Task: estimate the r2SCAN result for KSn2As2 (space group R-3m).
Answer: mean atomic volume 29 Å3/atom

Q: What does mBEEF give for B2 plutonium monoselenide?
A: The magnetization M is 3.0 μ_B/atom.

Task: estimate the SevenNet-0 (machine-learned potential) result for CsH3Zn2S2O10 (space group C2/m).
Answer: compression modulus 25 GPa

Task: estimate the HSE06 result for CuAg2VS3Se (space group Cm).
Answer: E_f -0.6 eV atom⁻¹

Task: estimate the mTASK result for C8H4N2S2 (space group P21/c) (under an applied pressure of 6 GPa).
Answer: computed bandgap 3.3 eV

Task: estimate the B1WC result for CaCu2SiSe3Te (space group Amm2) (ordered Cm structure with 41% unlike-atom pairs) (remark: doubtful: it includes the strain energy of another functional's geometry).
Answer: E_rel (reference: Cm ordering, 54% unlike pairs) 7.318 meV per atom

Task: estimate the MS-PBEl result for Rh7Sn3 (space group C2/m) (ε_[010] = +3%, uniaxial).
Answer: DOS within ~0.2 eV of EF 0.629 states/eV per atom

Task: estimate the TM result for ScMn2Ga5 (space group I4/mmm) (AFM, alternating (101) planes).
Answer: DOS within ~0.4 eV of EF 0.700 states/eV per atom and max. atomic spin moment ms 2.657 μB

Task: estimate the rSCAN result for PbRuO3 (space group P21/m).
Answer: mean atomic volume 13 Å3/atom

Q: What does HSE06 give for Sn3PbTe4 (space group Pm-3m)?
A: The computed min. direct gap is 0.218 eV.

Q: What does AM05 give for RbMg4Sb3 (space group P4/mmm)?
A: The ΘD (elastic) is 186.2 K.

Task: estimate the HSE06 result for Cs2SiS3 (space group C2/m).
Answer: mean atomic volume 34 Å3/atom